Computed values

Within HSE06 hybrid DFT, an interstitial Si atom in zinc blende gallium arsenide (charge state +2) (remark: from a small supercell, whose images affect the defect strongly) is found to have an on-site force constant of Si (in any direction) of 6.5 eV/Å². A Si-on-Be substitution in wurtzite beryllium oxide (electrically neutral) was studied in DFT (PBEsol) (remark: rough, as a distortion around the defect is nearly unstable), where its on-site force constant of Si (softest direction) equals 21.5 eV/Å², its on-site force constant of Si (intermediate direction) equals 26.0 eV/Å² and its on-site force constant of Si (stiffest direction) equals 30.1 eV/Å². An interstitial Si atom in B3 aluminum arsenide (charge state +2) was studied in r2SCAN meta-GGA, where its on-site force constant of Si (in any direction) equals 4.7 eV/Å². Within r2SCAN meta-GGA, Si on In's site in bixbyite In2O3 (Ia-3) (S6-symmetric In site, charge +1) is found to have an on-site force constant of Si (softest direction) of 16.1 eV/Å², an on-site force constant of Si (intermediate direction) of 19.1 eV/Å² and an on-site force constant of Si (stiffest direction) of 19.1 eV/Å². A Si-on-Ga substitution in monoclinic gallium oxide (tetrahedral gallium position, defect charge +1) was studied in DFT (PBEsol), where its on-site force constant of Si (softest direction) equals 34.7 eV/Å², its on-site force constant of Si (intermediate direction) equals 40.1 eV/Å² and its on-site force constant of Si (stiffest direction) equals 41.4 eV/Å². A Si-on-In substitution in zinc blende indium phosphide (No. 216) (charge state +1) was studied in DFT (PBEsol), where its on-site force constant of Si (in any direction) equals 11.8 eV/Å². An interstitial Si atom in zinc blende aluminum phosphide (No. 216) (charge state +2) was studied in DFT (PBEsol) (remark: its small supercell probably lowers the symmetry), where its on-site force constant of Si (softest direction) equals 5.7 eV/Å², its on-site force constant of Si (intermediate direction) equals 5.9 eV/Å² and its on-site force constant of Si (stiffest direction) equals 5.9 eV/Å². Within DFT (PBEsol), a Si-on-B substitution in boron nitride (No. 216) (charge state +1) is found to have an on-site force constant of Si (in any direction) of 46.7 eV/Å². zinc-blende GeSi (F-43m) (ordered model) was studied in DFT (PBEsol), where its on-site force constant of Si (in any direction) equals 12.3 eV/Å². A Si-on-B substitution in zinc blende boron phosphide (charge state +1) was studied in HSE06 hybrid DFT, where its on-site force constant of Si (in any direction) equals 24.1 eV/Å². Within DFT (PBEsol), beta-silicon carbide is found to have an on-site force constant of Si (in any direction) of 25.2 eV/Å². A Si-on-In substitution in cubic indium arsenide (No. 216) (charge state +1) was studied in r2SCAN meta-GGA (remark: the host's gap nearly or wholly closes in this functional), where its on-site force constant of Si (in any direction) equals 10.4 eV/Å². Within r2SCAN meta-GGA, a Si-on-Zn substitution in indium gallium zinc oxide (No. 160) (ordered approximant, net defect charge +2 e) is found to have an on-site force constant of Si (softest direction) of 34.8 eV/Å², an on-site force constant of Si (intermediate direction) of 39.7 eV/Å² and an on-site force constant of Si (stiffest direction) of 39.7 eV/Å². Within r2SCAN meta-GGA, a Si-on-O substitution in alpha-alumina (+4 charge state, Si relaxes to an interstitial-like position next to the vacated site) is found to have an on-site force constant of Si (softest direction) of 7.1 eV/Å², an on-site force constant of Si (intermediate direction) of 31.8 eV/Å² and an on-site force constant of Si (stiffest direction) of 38.0 eV/Å². Within HSE06 hybrid DFT, interstitial Si in zinc-blende GaP (F-43m) (charge +2) (remark: from a small supercell, whose images affect the defect strongly) is found to have an on-site force constant of Si (in any direction) of 8.7 eV/Å². An interstitial Si atom in germanium-I (charge state +2) was studied in DFT (PBEsol) (remark: from a small supercell, whose images affect the defect strongly; the host's gap nearly or wholly closes in this functional), where its on-site force constant of Si (in any direction) equals 4.3 eV/Å².